Simulation summary

compound & case & method & remark & F-Si distance of the newly formed bond in the product [Å] & C-O distance of the newly formed bond in the product [Å] \\
\hline
amorphous SiO2 with 1.4 free OH per nm² & ligand transfer O* + COF2 → O-COF* + F*, which hands F to a top Si atom (originally bonded to 4 O), 1.45 nm² cell & r²SCAN+rVV10 & one patch of a glass that a learned potential made; the site is in a strained three-membered ring; the surface is metastable, as it has a lower form & 1.60 & 1.32 \\